Calculated properties

- Ga₂Pd₃Ba₂ (C2/m): DFT (r2SCAN) 5d-projected local density of states at the Fermi level per eV per barium atom 0.70, 4d-projected local density of states at the Fermi level per eV per palladium atom 0.22, 4s-projected local density of states at the Fermi level per eV per gallium atom 0.060, 4p-projected local density of states at the Fermi level per eV per gallium atom 0.69